First-principles data

YY[Co(CN)6]2
functional: PBE-D3
binding of H2: 12.2 kJ/mol
largest sphere that fits: 4.38 Å